Computed values

* ZnNbVO6 (Cm), +2% uniaxial strain along [100]: HSE06 hybrid DFT longest distance from O to its first shell of neighbours 2.083 Å, mean transverse strain -0.573 %